Calculated properties

[LAK with a full core hole on r2SCAN geometries] amorphous InGaZnO4 of low density (5.24 g/cm³), O atom (neighbours Ga at 1.93 Å (which has 4 O), In at 2.10 Å (5 O), Zn at 2.23 Å (4 O), In at 2.28 Å (5 O)), defect-free, quenched sample 4, 1 eV broadening, energy scale calibrated to ZnO's measured peak (remark: not checked against measurements; a learned potential made the glass): peak cross-section of the O K-edge absorption (1st of 4 peaks) = 1.22 Mb, peak cross-section of the O K-edge absorption (2nd of 4 peaks) = 0.72 Mb, peak cross-section of the O K-edge absorption (3rd of 4 peaks) = 0.54 Mb, peak cross-section of the O K-edge absorption (4th of 4 peaks) = 0.54 Mb